DFT results

Within HSE06, an O vacancy plus added NH near the interface between amorphous SiO$_2$ and the amorphous InGaZnO$_4$ beneath it (0.3 Å into the amorphous SiO2 from interface 1) (remark: one site in one model; a metastable level; the passivant doesn't stay bonded at the defect; includes a wider rearrangement of the stack; an unsure charge correction; this method missed its lab check) is found to have a defect level (+6/+5) above E$_V$ of a-InGaZnO$_4$ of 2.12 eV, a defect level (+5/+4) above E$_V$ of a-InGaZnO$_4$ of 0.27 eV and a defect level (+4/+3) above E$_V$ of a-InGaZnO$_4$ of 0.71 eV.
an O vacancy with 2 N in place of 2 O beside it near the interface of amorphous Al$_2$O$_3$ on amorphous InGaZnO$_4$ (0.6 Å into the amorphous Al2O3 from interface 1) was studied in HISS (remark: one site in one model; a metastable level in HSE06; involves a charge at which two N have bonded as N2 or its anion; a nearby site is lower; a lower state of another sort isn't counted; the defect moves or rebonds away from this site; includes a wider rearrangement of the stack; an unsure charge correction; the same calculation in HSE06 missed its lab check), where its defect level (+5/+4) above E$_V$ of a-InGaZnO$_4$ equals 3.26 eV.